compound & space group & theory & remark & result \\
\hline
A15 Mo3Ge & Pm-3n & r2SCAN & not checked against measurements & squared Drude plasma energy 33.8 eV² \\
B20 RhSi & P213 & r2SCAN + SOC & not checked against measurements & squared Drude plasma energy 2.00 eV² \\
δ-Ni2Al3 & P-3m1 & PBEsol & not checked against measurements & square of the intraband plasma energy along the a axis 33.0 eV²; square of the intraband plasma energy along the c axis 20.5 eV² \\
palladium zinc phosphide Pd5ZnP & P4/mmm, #123 & r2SCAN + SOC & not checked against measurements & square of the intraband plasma energy along the a axis 19.2 eV²; square of the intraband plasma energy along the c axis 25.1 eV² \\
α-ThSi2-type lanthanum disilicide & - & r2SCAN + SOC & not checked against measurements & square of the intraband plasma energy along the a axis 25.7 eV²; square of the intraband plasma energy along the c axis 22.8 eV² \\
cubic zirconium(III) nitride & - & RPBE & not checked against measurements & squared Drude plasma energy 73.9 eV² \\
Cu2Sb & P4/nmm & PBEsol & not checked against measurements & square of the intraband plasma energy along the a axis 47.4 eV²; square of the intraband plasma energy along the c axis 35.1 eV² \\
titanium tin carbide MAX phase & P63/mmc, #194 & r2SCAN & not checked against measurements & square of the intraband plasma energy along the a axis 26.8 eV²; square of the intraband plasma energy along the c axis 10.7 eV² \\